With PBEsol, we obtain for the asymmetric 43.2° grain boundary (5 -8 4)/(-10 -2 1) (Σ35) in CsCl-type RuAl (remark: not checked against measurements) a grain boundary energy of 1.71 J/m².
Calculations on the aqueous cleavage of the Si-Br bond of Si(SiH3)3-Br (a cluster model of silicon after a halogen's etch) by water (helped by HF) (3 further explicit waters, etchant at 1 mol/L, associative path) with ωB97M-V/C-PCM//B3LYP-D4 (remark: this method missed its lab check; the change with temperature is unreliable; rough, as its top isn't a saddle) yield a log10 of the Eyring rate per bond in s⁻¹ (80 °C, 1 mol/L of etchant) of 4.8.
Calculations on HCHO adsorbed on Mo(110) with rev-vdW-DF2 (remark: this method missed its lab check on binding energies) yield a harmonic free energy of adsorption at 10 Pa (200 °C) of -1.12 eV, a harmonic free energy of adsorption at 10 Pa (300 °C) of -0.86 eV and a harmonic free energy of adsorption at 10 Pa (400 °C) of -0.60 eV.
Calculations on the reaction FC6H4NH2 → C6H5FN* + H* (by N-H scission, opening one of the surface's Si-O bonds) on a-SiO2 (4.1 OH/nm²) (1.45 nm² surface unit cell) with r2SCAN+rVV10 (remark: this method missed its lab check on barriers; one patch of a glass that a learned potential made; the slab has a lower form) yield an activation barrier (from the adsorbed state) of 1.82 eV and a transition-state energy (relative to the separated reactants) of 0.68 eV.
Calculations on an In atom (bonded to 6 O; 2.85 Å from the defect) at interstitial H (charge +1; as a hydroxyl; nearest metals Ga at 2.3 Å, In at 2.5 Å, In at 2.8 Å, In at 3.1 Å and Zn at 3.2 Å) in amorphous InGaZnO4 generated with a cooling rate of 3 K/ps with r2SCAN (remark: not checked against measurements; a learned potential made the glass; without the cell's charged background, about 0.2 eV higher per unit of positive charge; with the core hole its sign may differ) yield an initial-state In 1s binding-energy shift (relative to its element's mean in the defect-free film) of 0.06 eV and an initial-state In 1s binding-energy shift (relative to the same atom without the defect) of 0.00 eV.
With r2SCAN on r2SCAN+rVV10 geometries, we obtain for a surface W atom (bonded to O and 10 W; 1.2 Å below the surface's top heavy atom; one of 8 alike) of 0.5 ML O(3-fold hollow)/W(110)-(2×1) a Bader charge of W (ground state) of 0.38 e and a Bader charge of W (with the core hole, counting its charge) of -0.17 e.
With HSE06 ΔSCF on r2SCAN geometries, we obtain for an O atom (neighbours Ga at 1.79 Å (which has 4 O), Zn at 1.92 Å (4 O), In at 2.13 Å (5 O); 2.84 Å from the defect) at an O vacancy holding one H (charge +1; as H on metal; the missing O was bonded to 2 In and 1 Ga; nearest metals In at 2.0 Å, In at 2.1 Å, Ga at 3.0 Å, In at 3.3 Å and Zn at 3.3 Å) in amorphous In-Ga-Zn-O (In:Ga:Zn = 1:2:1) (remark: not checked against measurements; a learned potential made the glass; without the cell's charged background, about 0.2 eV higher per unit of positive charge) a core-level O 1s binding-energy shift (relative to its element's mean in the defect-free film) of 0.31 eV.
With r2SCAN, we obtain for Co at the (21-31) twin boundary in hcp Ru (one solute atom per 0.93 nm²) (remark: only its sign was checked against measurements; the host has moments that may be an artifact) a Rice-Wang change in the work of separation per solute atom (negative if embrittling) (solute left where the cleavage finds it) of -0.08 eV and a change in the work of separation per area (solute left where the cleavage finds it) of -0.01 J/m².
Calculations on 1L HfS2 on 1L ZrS2 with parallel alignment and AbC-AbC stacking order (sites labeled bottom to top, uppercase for anions and lowercase for cations, strained to the same lattice parameter) with optB86b-vdW (remark: not checked against measurements; sensitive to the choice of valence shells) yield an interlayer spacing between the facing atomic planes of 2.934 Å.
Calculations on a Zn atom (bonded to 4 O; to 5 O without the defect; 3.85 Å from the defect) at an O vacancy holding one H (charge -1; as H on metal; the missing O was bonded to 2 In and 2 Zn; nearest metals In at 2.2 Å, In at 2.2 Å, Zn at 2.5 Å, Zn at 2.9 Å and Zn at 3.0 Å) in amorphous In-Ga-Zn-O (In:Ga:Zn = 2:1:2) with r2SCAN (remark: such values missed their lab check; a learned potential made the glass; it may ionize in a larger cell; metals trap two of the electrons, and in HSE06 such forms are almost never as stable as charge +1; includes a lasting rearrangement of the glass) yield a quadrupole coupling C_Q of ⁶⁷Zn of 32.9 MHz and a field-gradient asymmetry η of 0.69.
Calculations on an unsupported 5-cation-layer HfO2 (101) slab cleaved from the tetragonal P42/nmc phase (planes indexed using lattice constants 3.6, 3.6, 5.2 Å, after adsorption of 3 H2O on each face of the 45 Å² cell) with r2SCAN+rVV10 (remark: not checked against measurements; it may have no barrier to the lower form; only metastable) yield an effective coordination number in cation layer 1 (counted from the surface, mean of both faces) of 6.0, an effective coordination number in cation layer 2 (counted from the surface, mean of both faces) of 6.3 and an effective coordination number in cation layer 3 (counted from the surface, mean of both faces) of 6.4.
Calculations on a free-standing (-111) film of 6 cation layers cut from monoclinic (P21/c) HfO2 (bare, doped with 1 Be for Hf and 1 O vacancy per 44 Å² cell, dopants in the second cation layer) with r2SCAN+rVV10 (remark: this method missed its lab check) yield a segregation energy from the film's middle (negative if favorable) of -0.466 eV per Be.